Simulation summary

an O vacancy with added H and OH near the interface of SiO2 on Si0.75Ge0.25(001) strained to Si (0.3 Å into the Si0.75Ge0.25 from interface 1) was studied in HSE06 (remark: one site in one model; a lower structure may be missing; not checked against measurements), where its passivation ΔE referenced to molecular H2 and O2, midgap Fermi level of Si0.75Ge0.25, negative if exothermic equals -3.72 eV and its passivation reaction energy (negative if exothermic) from H2O (Fermi level at mid-gap of Si0.75Ge0.25) equals -1.11 eV.

an O vacancy with added H and OH near the interface of SiO2 on Si0.5Ge0.5(001) strained to Si (0.3 Å into the Si0.5Ge0.5 from interface 1) was studied in r2SCAN (remark: one site in one model; a lower structure may be missing; not checked against measurements), where its passivation ΔE referenced to molecular H2 and O2, midgap Fermi level of Si0.5Ge0.5, negative if exothermic equals -3.89 eV and its passivation reaction energy (negative if exothermic) from H2O (Fermi level at mid-gap of Si0.5Ge0.5) equals -1.40 eV.